DFT results

transition-state theory on optB88-vdW//r2SCAN+rVV10 run on bare Cu(111) slab, bis(hexafluoroacetylacetonato)copper adsorbed on a full inhibitor layer of aniline (bound by aniline → C6H6N* + ½ H2; 5.4 per nm²), less one molecule per cell,, supercell area of 1.48 nm² (remark: not checked against measurements; crowded by its periodic images; with estimated vibrations) finished: Arrhenius activation energy of molecular desorption (250 °C) = 1.26 eV, log10 of the rate constant of molecular desorption in s⁻¹ (150 °C) = 3.8, log10 of the rate constant of molecular desorption in s⁻¹ (250 °C) = 6.7, log10 of the rate constant of molecular desorption in s⁻¹ (350 °C) = 8.6
transition-state theory on HSE06-D3(BJ)//r2SCAN+rVV10 run on amorphous HfO2 with 6.7 OH per nm², reaction [C2H3O2]* + HfCpCl3 → Cl* + [C2H3O2]Hf(C5H5)Cl2* (HfCpCl3 = trichloro(cyclopentadienyl)hafnium) at a full inhibitor layer of acetic acid (bound by AcOH + OH* → C2H3O2* + H2O; 6.7 per nm²), less one molecule per cell,, 1.19 nm² cell, gas at 10 Pa (remark: not checked against measurements; an unconfirmed saddle; one patch of a glass that a learned potential made; other bonds change too; with estimated vibrations) finished: log10 of the rate constant of the reaction from the adsorbed state in s⁻¹ (250 °C) = -0.1
optB88-vdW//r2SCAN+rVV10 run on bare W(110) slab, reaction AlEt3 → AlEt2* + Et* (AlEt3 = triethylaluminium) at a full inhibitor layer of aniline (bound by aniline → C6H6N* + ½ H2; 2.7 per nm²), supercell area of 1.48 nm² (remark: not checked against measurements; an unconfirmed saddle) finished: transition-state energy (relative to the separated reactants) = 1.16 eV, activation barrier (from the adsorbed state) = 2.53 eV, shift of the transition-state energy by the inhibitor (inhibited less uninhibited surface, each at its best site) = 3.31 eV
r2SCAN+rVV10 run on a-SiO2 with a surface OH coverage of 4.1 per nm², MoO2Cl2 adsorbed on a full inhibitor layer of octylphosphonic acid (bound by OctPO3H2 + OH* → PC8H18O3* + H2O; 4.1 per nm²), supercell area of 1.45 nm² (remark: not checked against measurements; one patch of a glass that a learned potential made; the slab has a lower form) finished: molecular adsorption energy (negative if bound) = -0.52 eV
r2SCAN+rVV10 run on bare TiN(100) surface, MoO2Cl2 adsorbed on a full inhibitor layer of 1,3-diisopropylimidazol-2-ylidene (bound by IiPr → C9H15N2* + ½ H2; 1.7 per nm²), less one molecule per cell,, supercell area of 1.78 nm² (remark: its electronic state is in doubt) finished: shortest distance from the molecule's O to the surface's Ti = 1.88 Å, shortest distance from the molecule's Mo to the surface's N = 2.02 Å, height of the precursor's Mo above the undisturbed layer's top heavy atom = -2.5 Å, net Bader charge of the adsorbed molecule = -1.74 e
r2SCAN+rVV10 run on Al2O3 (amorphous, bare surface), reaction Ru(PhEt)(Et-chd) → Ru(PhEt)* + Et-chd (Ru(PhEt)(Et-chd) = (1-ethyl-1,4-cyclohexadiene)(ethylbenzene)ruthenium), supercell area of 1.11 nm² (remark: one patch of a glass that a learned potential made) finished: length of the new Ru-O bond in the product = 2.16 Å
transition-state theory on rev-vdW-DF2//r2SCAN+rVV10 run on bare Ru(0001), reaction CoCp2 → Co(C5H5)* + C5H5* (CoCp2 = bis(cyclopentadienyl)cobalt) at a full inhibitor layer of butanethiol (bound by BuSH → C4H9S* + ½ H2; 5.7 per nm²), 1.57 nm² cell, gas at 10 Pa (remark: not checked against measurements; from a constrained structure, not a true saddle; the final products' energy is unknown; the inhibitors move aside, over an unknown barrier; with estimated vibrations) finished: log10 of the net rate per site in s⁻¹, ignoring competing reactions (150 °C) = -56.8, log10 of the net rate per site in s⁻¹, ignoring competing reactions (250 °C) = -46.2, log10 of the net rate per site in s⁻¹, ignoring competing reactions (350 °C) = -39.0